Q: What does SevenNet-l3i5 (machine-learned potential) give for CaNi2Si2 (space group #139)?
A: The volume is 15.4 Å³/atom.

Q: What does PET-OMat-S (machine-learned potential) give for Ti7Nb2 (space group #187) (+1.6% uniaxial strain along [0001], other dimensions held)?
A: The energy relative to the unstrained cell is 3.422 meV/atom and the uniaxial stress, positive in tension is 3.901 GPa.

Q: What does DFT-r2SCAN give for VSe (vanadium monoselenide) (space group #194) (remark: not the ground state)?
A: The density of states within about 0.2 eV of the Fermi level is 0.298 states/eV per atom, the mean Fermi velocity is 4.073 10⁵ m/s, the spin polarisation near the Fermi level is -10.42 % and the largest spin moment on one atom is 2.377 μB.

Task: estimate the PET-OMAD-S+D3(BJ) (machine-learned potential) result for Ga2AlAs3 (space group Imm2) (+2% biaxial strain in the (001) plane).
Answer: volume 22.5 Å³/atom